| Formula | Functional | Remark | Al_Mo–V_Mo pair migration barrier along [1-10] [eV] | E_m(Al_i) along [1-10], interstitial or interstitialcy [eV] |
|---|---|---|---|---|
| Al diffusion along the Σ19 (116)[1-10] symmetric tilt grain boundary in bcc Mo | DFT (PBEsol) | the same calculation in r2SCAN missed its lab check | 1.36 | 1.23 |